Simulation summary

[LDA] Y₄Ag₂InGa (112̄0) surface (R3̄m), slab thickness = 7.7 Å: electronic DOS in a window of about ±0.2 eV centered on the Fermi energy = 0.845 states/eV per atom
[r²SCAN] MoIr5 (C2/m), (100) surface, 12.2 Å film: electronic DOS in a window of about ±0.2 eV centered on the Fermi energy = 0.944 states/eV per atom
[r2SCAN+rVV10] Fe₃Pt₄Ni₂ (100) surface (C2/m), slab thickness = 11.8 Å: electronic DOS in a window of about ±0.2 eV centered on the Fermi energy = 0.688 states/eV per atom, near-EF spin polarization = -54.69 %
[HSE06] NiCu₂ (101̄1) surface (P3̄m1), slab thickness = 10.2 Å: electronic DOS in a window of about ±0.2 eV centered on the Fermi energy = 0.419 states/eV per atom